DFT results

| formula | space group | system | functional | remark | result |
|---|---|---|---|---|---|
| TaNbVN3 | P-6, no. 174 | (0001) biaxial strain, ε = -1.5% | DFT-PBE | doubtful: the k-mesh, or the interpolation on it, may be too coarse | density of states within about 0.2 eV of the Fermi energy 0.216 states/eV per atom |
| Pd2Co2GeSi3 | Pm, no. 6 | - | r2SCAN+rVV10 | - | density of states within about 0.2 eV of the Fermi energy 0.307 states/eV per atom |
| HfTi2VN4 | P2/m, no. 10 | same cell size and shape as HfTi2NbN4 | DFT-PBE | - | density of states within about 0.2 eV of the Fermi energy 0.439 states/eV per atom; spin polarization P close to the Fermi level -5.57 %; largest local spin magnetic moment μ_spin 1.308 μ_B |
| ordered Si1.5Ge0.5C | Imm2, no. 44 | -0.8% uniaxial deformation along [100] | DFT (LDA) | - | density of states within about 0.2 eV of the Fermi energy 0.137 states/eV per atom |
| LiRh2Sn | Fm-3m, no. 225 | - | DFT-PBEsol | - | density of states within about 0.2 eV of the Fermi energy 0.305 states/eV per atom; mean carrier speed at the Fermi energy 7.272 10⁵ m/s; direction-averaged Drude plasma frequency 5.674 eV; product of resistivity and electron mean free path, averaged over directions 12.03 10⁻¹⁶ Ω m² |
| Sr2TiNbO6 | P4/mmm | - | DFT (LDA) | - | density of states within about 0.2 eV of the Fermi energy 0.194 states/eV per atom |
| AuO2 | Fm-3m | - | TPSS | - | density of states within about 0.2 eV of the Fermi energy 0.801 states/eV per atom; mean carrier speed at the Fermi energy 3.346 10⁵ m/s |
| ordered Sn0.5Ge0.25Si0.25 | Pmm2, no. 25 | (001) biaxial strain, ε = +1.5% | DFT-PBE | doubtful | density of states within about 0.2 eV of the Fermi energy 0.063 states/eV per atom |
| ordered Ti0.5Hf0.5C | P4/mmm, no. 123 | - | PW91 | - | density of states within about 0.2 eV of the Fermi energy 0.146 states/eV per atom |
| Na2MnCoAs2 | P-4m2 | +0.8% biaxial strain in the (110) plane | DFT-PBEsol | doubtful | density of states within about 0.2 eV of the Fermi energy 0.658 states/eV per atom; spin polarization P close to the Fermi level -1.27 %; largest local spin magnetic moment μ_spin 2.399 μ_B; E(ε) − E(0) 0.657 meV atom⁻¹; mean in-plane stress (negative in compression) 0.795 GPa |
| TlInBi2 | P4/mmm, no. 123 | - | rSCAN | doubtful: the k-mesh, or the interpolation on it, may be too coarse | density of states within about 0.2 eV of the Fermi energy 0.467 states/eV per atom; mean carrier speed at the Fermi energy 6.857 10⁵ m/s |
| ScBiTi2O6 | R3, no. 146 | - | DFT-r2SCAN | - | density of states within about 0.2 eV of the Fermi energy 0.414 states/eV per atom; spin polarization P close to the Fermi level 93.13 %; largest local spin magnetic moment μ_spin 0.845 μ_B |
| PtCoCuAl | P4mm | on the lattice of TiCoCuAl | DFT-PBE | - | density of states within about 0.2 eV of the Fermi energy 0.841 states/eV per atom; mean carrier speed at the Fermi energy 2.753 10⁵ m/s; spin polarization P close to the Fermi level -50.62 %; largest local spin magnetic moment μ_spin 1.055 μ_B; direction-averaged Drude plasma frequency 4.744 eV; intraband plasma frequency ωp (E ∥ ab) 4.830 eV |
| HfNiGe2Si2 | F222, no. 22 | at 4.5 gigapascals | RPBE | - | density of states within about 0.2 eV of the Fermi energy 0.552 states/eV per atom |
| Ti6IrAg | Pm-3, no. 200 | - | WC | - | density of states within about 0.2 eV of the Fermi energy 1.305 states/eV per atom |
| TiVCl6 | P-31m, no. 162 | +1.6% uniaxial deformation along [0001] | PBE+D3(BJ) | - | density of states within about 0.2 eV of the Fermi energy 0.620 states/eV per atom; spin polarization P close to the Fermi level 66.00 %; largest local spin magnetic moment μ_spin 1.901 μ_B; uniaxial normal stress (compression negative) 1.078 GPa |